According to PBEsol on HSE06 geometries, substitutional Co in silicon (Si) (charge -1, spin 1, about Cs symmetry, nucleus: Si with 1 Co at 2.31 Å and 3 Si at 2.34 to 2.35 Å, 2.31 Å from the atom with the most spin) has a Voronoi spin population of the atom of 0.124 electrons.